{"compound": "monoclinic ordered Mg1.5Zn0.5SiO4", "space_group": "No. 8", "system": "+3% strain applied along the [001] axis", "method": "MACE-MPA-0 (machine-learned potential)", "E(ε) − E(0) [meV/atom]": 6.702, "uniaxial stress σ (positive in tension) [GPa]": 7.748}
{"compound": "tetragonal CaTiN2", "space_group": "No. 122", "system": "lattice fixed to that of CaSnN2", "method": "PBEsol", "remark": "without LO-TO splitting", "highest Γ-point phonon frequency [1/cm]": 737}
{"compound": "trigonal KLaSnF6", "space_group": "No. 143", "method": "r2SCAN", "harmonic average of the effective mass of holes over crystal directions [m_e]": 2.565, "arithmetic mean of the Voigt and Reuss shear moduli [GPa]": 20.90, "isotropic Young's modulus in the Voigt–Reuss–Hill (VRH) scheme [GPa]": 55.07, "c11 [GPa]": 70.00, "c12 [GPa]": 38.95}
{"compound": "CdZn4SSe4", "space_group": "I-4m2", "method": "HSE06", "calculated bandgap [eV]": 2.21}
{"compound": "TaIr5", "space_group": "Cmmm", "method": "r2SCAN", "average DOS within approximately ±0.2 eV of the Fermi level [states/eV per atom]": 0.553}
{"compound": "orthorhombic Pb3CdS4", "space_group": "No. 47", "method": "SevenNet-l3i5 (machine-learned potential)", "B0 [GPa]": 58}
{"compound": "trigonal Sc2S", "space_group": "No. 164", "system": "lattice fixed to that of Sc2Se", "method": "PBEsol", "resistivity–mean free path product in the basal plane [10⁻¹⁶ Ω m²]": 20.30, "ρ × λ parallel to the c axis [10⁻¹⁶ Ω m²]": 20.32}
{"compound": "tetragonal Pb2Fe2OS2F2", "space_group": "No. 139", "system": "at a pressure of 6 GPa", "method": "LDA", "average DOS within approximately ±0.2 eV of the Fermi level [states/eV per atom]": 0.438, "spin polarization ratio near the Fermi energy [%]": -53.22, "largest local spin magnetic moment μ_spin [μ_B]": 3.405}
{"compound": "tetragonal Ag5Al3", "space_group": "No. 123", "method": "LDA", "average DOS within approximately ±0.2 eV of the Fermi level [states/eV per atom]": 0.288}
{"compound": "Ag2HfP2", "space_group": "P-3m1", "method": "PET-MAD-S 1.6 (machine-learned potential)", "B0 [GPa]": 109}
{"compound": "Y3In3ZrTe8", "space_group": "R-3m", "method": "PBEsol", "min. optical phonon freq. at Γ (imag. as negative) [1/cm]": 35.63}
{"compound": "orthorhombic Ti4NiAg", "space_group": "No. 65", "method": "r2SCAN", "volume [A^3/atom]": 15.8}